{"formula": "the gas-phase dissociative ionization e⁻ + GeCp(OH) → GeCp⁺ + OH + 2 e⁻", "xc": "r2SCAN-D4//ωB97X-D3(BJ)", "remark": "not checked against measurements", "thermochemical threshold energy at 0 K [eV]": 9.38}
{"formula": "gas-phase F⁺ formation via e⁻ + CF3OCF=CF2 → F⁺ + CF3OCCF2 + 2e⁻", "case": "parent molecule: perfluoro(methyl vinyl ether)", "xc": "B2GP-PLYP-D3(BJ)//ωB97X-D3(BJ)", "remark": "this method's mean absolute error is over its lab check's limit", "thermochemical threshold energy at 0 K [eV]": 22.56}